First-principles data

Sr2VInAl2S8 (P-42m)
functional: HISS
ν (Hill average): 0.275
isotropic aggregate V_P: 4.528 km/s
polycrystalline transverse sound velocity: 2.521 km/s
Θ_D (elastic): 287.1 K

Sc2PSbO8 (Cmmm)
functional: r2SCAN
cell volume per atom: 10.7 A^3/atom

intermetallic LaPdGa4 (Cmcm)
functional: PBEsol
near-Fermi-level density of states (DOS, window half-width ≈ 0.4 eV): 0.337 states/eV per atom

intermetallic V2Pd3(001) surface (Cmcm), 4.3 Å thick film
functional: MS-B86bl
remark: doubtful: it includes the strain energy of another functional's geometry
surface energy γ: 1.75 J/m2

Hg3Mg6Se4S2Te3 (Cm)
functional: PBEsol
effective mass of electrons: 0.07 m₀

Hf4AuGeN2 (P-6m2), (11-20) surface, 8.0 Å film
functional: N12
remark: doubtful: it includes the strain energy of another functional's geometry
surface energy γ: 2.00 J/m2

ordered Hf0.5Zr1.5C (P-3m1), substitutional silicon impurity at the carbon site (Si_C) (next to 6 Zr), 1 of 12 replaced
functional: r2SCAN
substitutional energy: 2.14 eV

intermetallic V3Zn3Al (P6_3/m)
functional: r2SCAN
cell volume per atom: 13.7 A^3/atom

intermetallic VCo5 (Cmmm)
functional: MEAM (force field)
cell volume per atom: 11.1 A^3/atom

Sn3S3Se2Te (Cm), 2D sheet, 1 monolayer
functional: HSE06+D3
calculated minimum direct band gap: 0.772 eV

tin zinc selenide (SnZnSe2) (P6_3mc), 2D sheet, 3-layer-thick film
functional: HSE06+D3(BJ)
calculated minimum direct band gap: 0.729 eV

zirconium tin antimonide (Zr5SnSb2) (C2/c)
functional: AM05
near-Fermi-level density of states (DOS, window half-width ≈ 0.4 eV): 0.800 states/eV per atom

Sc5Te2 (Cmcm), neutral Te interstitial, 28-atom cell, Sc-rich
functional: SG4
remark: doubtful: it includes the strain energy of another functional's geometry
defect formation enthalpy ΔH_f: 4.44 eV

Cs2VF4 (I4/mmm), (001) surface, 14.6 Å film
functional: vdW-DF-C09
remark: not the ground state; doubtful: it includes the strain energy of another functional's geometry
surface energy γ: 0.25 J/m2

intermetallic Fe2PtPdNi2(110) surface (P4/mmm), 7.4 Å thick film
functional: PBEsol
surface energy γ: 2.26 J/m2

intermetallic Mg3Pd4In2 (P-3m1), neutral palladium antisite on the indium site (Pd_In), 36-atom simulation cell
functional: r2SCAN+rVV10
near-Fermi-level density of states (DOS, window half-width ≈ 0.4 eV): 0.346 states/eV per atom

L12 YbAl3(311) surface, 7.6 Å thick film
functional: HSE06
remark: doubtful: it includes the strain energy of another functional's geometry
surface energy γ: 1.12 J/m2

MoCo2Al (P4/mmm), neutral C interstitial, 32-atom cell, from the pure elements
functional: r2SCAN
defect formation enthalpy ΔH_f: 0.50 eV

K5AuI4 (I4/mmm), (110) surface, 13.9 Å film
functional: r2SCAN
calculated band gap E_g: 3.58 eV

L12 AuCu3 (Pm-3m)
functional: HSE06
near-Fermi-level density of states (DOS, window half-width ≈ 0.4 eV): 0.220 states/eV per atom

Hf2VS6 (R-3), sheet, 1 layer
functional: HSE06+D3(BJ)
net magnetization: 0.11 μ_B/atom

L12 Pt3Ag, substitutional magnesium impurity at the platinum site (Mg_Pt), 1 of 24 replaced
functional: HSE06
near-Fermi-level density of states (DOS, window half-width ≈ 0.4 eV): 0.566 states/eV per atom

intermetallic WGa4 (Im-3m), neutral gallium vacancy (V_Ga), W-rich limit, 40-atom supercell
functional: HSE06
remark: doubtful: it includes the strain energy of another functional's geometry
defect formation enthalpy ΔH_f: 3.77 eV

intermetallic Cu11Al(10-10) surface (P-62m), 3.8 Å thick film
functional: r2SCAN+D3(BJ)
near-Fermi-level density of states (DOS, window half-width ≈ 0.2 eV): 0.334 states/eV per atom

intermetallic CoAu2CuSn4 (P2/m), substitutional platinum impurity at the copper site (Pt_Cu), 1 of 4 replaced
functional: SevenNet-l3i5 (machine-learned potential)
substitutional energy: -1.18 eV

Ba2Pd6SiP (R-3m), neutral palladium vacancy (V_Pd), 30-atom simulation cell
functional: HSE06
near-Fermi-level density of states (DOS, window half-width ≈ 0.4 eV): 0.312 states/eV per atom

dolomite-type BaB2SnO6, substitutional gallium impurity at the tin site (Ga_Sn), 1 of 4 replaced
functional: r2SCAN
cell spin magnetic moment: 0.999 μ_B
maximum local spin moment: 0.083 μ_B

ordered Sn0.5Ge0.2Si0.3 (Imm2), neutral germanium vacancy (V_Ge) (site 1 of 2), 30-atom simulation cell
functional: PBEsol
near-Fermi-level density of states (DOS, window half-width ≈ 0.4 eV): 0.248 states/eV per atom

ordered Cd0.125Hg0.75Zn0.125S (P-42m), neutral mercury vacancy (V_Hg) (site 1 of 3), 32-atom simulation cell
functional: r2SCAN
mean radial shift ⟨Δr⟩ of the defect's first neighbours (negative if inward): -0.170 angstrom
maximum displacement of a host atom from its unrelaxed position: 0.174 angstrom

gadolinium chromium silicide (GdCr2Si2) (I4/mmm), (100) slab, 5.7 Å thick film
functional: PBEsol
remark: doubtful
near-Fermi-level density of states (DOS, window half-width ≈ 0.2 eV): 0.771 states/eV per atom
spin polarization near the Fermi level: -5.18 %
maximum local spin moment: 7.016 μ_B

intermetallic Ti2CoCu3Al2 (Pm), neutral titanium vacancy (V_Ti) (next to 4 Al, 6 Cu and 4 Ti), 32-site supercell, all Δμ = 0 relative to the elemental phases
functional: PBEsol
defect formation enthalpy ΔH_f: 1.95 eV

intermetallic Y2IrIn(110) surface (P4/mmm), 4.9 Å thick film
functional: BEEF-vdW
electron work function: 3.49 eV